Computed values

With DFT-r2SCAN, we obtain for rhombohedral Ta2V3Fe (No. 166) (remark: without LO-TO splitting) a maximum zone-center phonon frequency (no LO-TO splitting) of 416 cm^-1.